Computed values

r2SCAN+rVV10 predicts that the band of the symmetric C-H stretch of CH3 bonded to N (3 modes per cell) at the reacting site before the step O-H* + O-Hf(NEtMe)3* → (O)2Hf(NEtMe)2* + HNEtMe (earlier: Hf(NEtMe)4 binds at O-H and loses NEtMe as HNEtMe) on amorphous SiO2 with 4.1 OH per nm² (1.5 nm² cell) (remark: such values missed their lab check in r2SCAN+rVV10; one small patch, and a learned potential made the glass) has a harmonic band position averaged over modes with intensities as weights of 2951 cm-1, a Morse-estimated fundamental ν_01 of 2817 cm-1 and a harmonic wavenumber after deuteration (H → D) of 2122 cm-1. DFT (PBEsol) predicts that the band of the Ge-Si stretch of SiH bonded to Ge and two Si (mixed with the motion of the slab's own bonds; one mode per cell) at the reacting site after the step SiH2* → SiH* + H* (bridging neighbouring atoms of two dimers in one row (Si and Ge)) on Si(001)-2×1 without spectator adsorbates (2.4 nm² cell) (remark: the product may have lower forms; less sure, as it couples to atoms that were held) has an ω_harm of 299 cm-1.